Simulation summary

Ge(100)-2×1 with the dangling bond of every dimer atom saturated by one H, etch step (*Ge)2(*GeH)Ge(OCH3) + HF(g) → (*Ge)2GeF(OCH3) + *GeH2 (HF breaking the Ge-Ge dimer bond), 1.28 nm² surface cell | transition-state theory on RPBE//r2SCAN+rVV10 (remark: r2SCAN+rVV10 missed its lab check on barriers) | log base 10 of the number of barrier crossings per second per open site from the gas at 25 °C and 1 Torr -16.3 | log base 10 of the number of barrier crossings per second per open site from the gas at 250 °C and 1 Torr -7.9 | log base 10 of the number of barrier crossings per second per open site from the gas at 600 °C and 1 Torr -3.3 | log10 k (k in s⁻¹, reaction from the adsorbed state, 25 °C) -10.7 | log10 k (k in s⁻¹, reaction from the adsorbed state, 250 °C) -0.5